Simulation summary

lithium sodium carbonate (NaLiCO3) [C2/m]
functional: DFT (PBE)
formation energy from the elements: -1.75 eV per atom

CSi3 [P3m1]
functional: DFT (PBEsol)
formation energy from the elements: 0.28 eV per atom

WMo2C3 [Cm]
functional: r2SCAN meta-GGA
formation energy from the elements: -0.21 eV per atom

LiY3S3Se2 [P-62m]
functional: DFT (PBEsol)
formation energy from the elements: -1.48 eV per atom

ilmenite-type ZnGeO3 [R-3]
functional: PBE+D3(BJ)
remark: doubtful: it includes the strain energy of another functional's geometry
formation energy from the elements: -1.62 eV per atom

MgCuO2 [Amm2]
functional: MACE-MPA-0 (machine-learned potential)
formation energy from the elements: -1.68 eV per atom

stishovite (SiO2) [P42/mnm]
functional: DFT (PBEsol)
formation energy from the elements: -2.81 eV per atom
experiment: formation enthalpy = -874.4 kJ/mol (stishovite, 298 K)

BaSrTiO4 [I4mm]
functional: r2SCAN meta-GGA
remark: doubtful: it includes the strain energy of another functional's geometry
formation energy from the elements: -3.31 eV per atom
experiment: BaSrTiO4 (phase not stated): formation enthalpy = -2276.1 kJ/mol

MoReS4 [Pm], sheet, 1 layer
functional: MACE-MPA-0 (machine-learned potential)
remark: doubtful: it includes the strain energy of another functional's geometry
formation energy from the elements: -0.62 eV per atom

TaNbWP3 [Amm2]
functional: DFT (PBEsol)
formation energy from the elements: -0.88 eV per atom

ordered Hf0.5Zr0.5Se1.5Te0.5 [P21/m]
functional: optB88-vdW
remark: doubtful: it includes the strain energy of another functional's geometry
formation energy from the elements: -1.29 eV per atom

3R-tantalum disulfide, atomically thin sheet, thickness 1 layer
functional: DFT-LDA
remark: doubtful: it includes the strain energy of another functional's geometry
formation energy from the elements: -1.18 eV per atom

LaNi2Ge2 [I4/mmm]
functional: DFT (PBEsol)
formation energy from the elements: -0.73 eV per atom

AuSn2 [Pbca]
functional: PET-OMAD-S (machine-learned potential)
formation energy from the elements: -0.17 eV per atom
experiment: formation enthalpy = -10.14 kcal/mol (298.15 K)

ordered Ge1.5Si1.5N4 [Pm]
functional: PBE+D2
remark: doubtful: it includes the strain energy of another functional's geometry
formation energy from the elements: -0.65 eV per atom

Hf4N3 [I4/mmm]
functional: r2SCAN meta-GGA
formation energy from the elements: -1.62 eV per atom

ordered SnS1.5Te0.5 [Ima2]
functional: PBE+D3(BJ)
remark: doubtful: it includes the strain energy of another functional's geometry
formation energy from the elements: -0.39 eV per atom

Sn4As3 [R-3m]
functional: PET-OMat-S (machine-learned potential)
formation energy from the elements: -0.08 eV per atom

YCuZn2 [Fm-3m]
functional: rSCAN
formation energy from the elements: -0.22 eV per atom

NaCl-type lanthanum arsenide
functional: DFT (PBE)
formation energy from the elements: -1.57 eV per atom
experiment: formation enthalpy = -73 kcal/mol (NaCl structure)

Si5C3Ge2 [I-4m2]
functional: DFT-LDA
remark: doubtful: it includes the strain energy of another functional's geometry
formation energy from the elements: 0.24 eV per atom

In2AlP2Sb [Imm2]
functional: PET-OMat-S (machine-learned potential)
formation energy from the elements: -0.22 eV per atom

SnGe2N4 [P21/m]
functional: DFT-LDA
formation energy from the elements: -0.28 eV per atom

yttrium monochloride (YCl) [R-3m], atomically thin sheet, thickness 1 layer
functional: PET-OMat-S (machine-learned potential)
remark: doubtful: it includes the strain energy of another functional's geometry
formation energy from the elements: -1.64 eV per atom